Calculated properties

HSE gives self-trapped holes (a peroxide at charge +2) in amorphous In-Zn oxide (In:Zn = 5:1) (Fermi level at the conduction band minimum, against the perfect film) (remark: a learned potential made the glass; not checked against measurements, and a related check on crystals missed) a standard deviation over sites at the top of the valence band of the formation energy (charge +2) of 0.53 eV.